DFT results

Crystal & Symmetry & Method & Result \\
\hline
PbBiMn$_{2}$AlO$_{8}$ & No. 8 & r2SCAN+U+rVV10 & crystal density 6.95 g/cc; E$_{compound}$ − E$_{competing}$ phases 41 meV per atom \\
MgHgAl(10-10) surface & No. 164 & r2SCAN & E$_{surf}$ 0.38 J/m^2 \\
HgCd$_{3}$Te$_{4}$(210) surface & No. 215 & r2SCAN+rVV10 & E$_{surf}$ 0.37 J/m^2 \\
Cs$_{2}$MgTe$_{2}$ & No. 132 & r2SCAN with spin-orbit coupling & energy gap from the r2SCAN meta-GGA with spin-orbit interaction 2.70 eV \\
Ti$_{2}$TaO$_{2}$N$_{3}$(100) surface & No. 63 & r2SCAN & E$_{surf}$ 1.14 J/m^2 \\
Y$_{16}$Ni$_{15}$PoO$_{56}$ & No. 166 & r2SCAN+U & crystal density 5.86 g/cc; E$_{compound}$ − E$_{competing}$ phases 71 meV per atom; density of states at the Fermi level 0.15 per eV per atom \\
NaMgGeSe3 & C2/m & r2SCAN+rVV10 & total magnetic moment per atom 0.00 μB/atom \\
NdYb$_{2}$Ag$_{2}$ & No. 127 & r2SCAN & shear modulus μ 14 GPa; Young's modulus (Y) 39 GPa \\